Simulation summary

Task: estimate the r²SCAN result for Ca2Fe2TaN5 (R-3m, rhombohedral).
Answer: density 6.62 g/cm³, energy above competing phases 223 meV/atom, cohesive energy 5.26 eV/atom and states at Fermi level 0.22 per eV per atom

Q: What does r²SCAN give for Fe3Ga2Ge (P6/mmm)?
A: The density is 7.16 g/cm³, the energy above competing phases is 2 meV/atom, the cohesive energy is 4.02 eV/atom and the states at Fermi level is 0.41 per eV per atom.

Task: estimate the r²SCAN result for SrMo2O6 (P2_1/m, monoclinic).
Answer: density 4.77 g/cm³, energy above competing phases 266 meV/atom, cohesive energy 5.63 eV/atom and states at Fermi level 0.21 per eV per atom

Q: What does r²SCAN give for Y4InN5 (C2/m, monoclinic)?
A: The density is 6.29 g/cm³, the energy above competing phases is 44 meV/atom and the cohesive energy is 5.83 eV/atom.

Task: estimate the r²SCAN result for MoRe3C2 (P-6m2, hexagonal).
Answer: density 16.01 g/cm³, cohesive energy 7.21 eV/atom and states at Fermi level 0.319 per eV per atom

Task: estimate the r2SCAN+U result for BaYCuFeO5 (P4/nmm, tetragonal).
Answer: density 6.15 g/cm³ and energy above competing phases 9 meV/atom

Task: estimate the r²SCAN result for ScMo3Mn2Ru6Ga4 (R-3m, rhombohedral).
Answer: density 9.62 g/cm³, energy above competing phases 62 meV/atom, cohesive energy 5.07 eV/atom and states at Fermi level 0.29 per eV per atom

Task: estimate the r2SCAN+U result for Bi4Fe2O9 (Pc, monoclinic).
Answer: density 8.01 g/cm³